DFT results

1. low-density amorphous InGaZnO4 (5.24 g/cm³), O atom (bonded to 1 In, 1 Ga and 1 Zn; 3.05 Å from the defect) at interstitial H (charge -1; as a hydroxyl; nearest metals Ga at 2.4 Å, Zn at 2.5 Å, Ga at 3.1 Å, Ga at 3.6 Å and Zn at 3.6 Å): r²SCAN (remark: not checked against measurements; a learned potential made the glass; it may ionize in a larger cell; metals trap two of the electrons, and in HSE06 such forms are almost never as stable as charge +1; includes a lasting rearrangement of the glass; without the cell's charged background, about 0.2 eV higher per unit of positive charge; with the core hole its sign may differ) initial-state contribution to the O 1s binding energy shift from the average over O atoms in the defect-free film -0.28 eV, initial-state contribution to the O 1s binding energy shift, referenced to the same atom with no defect present -0.04 eV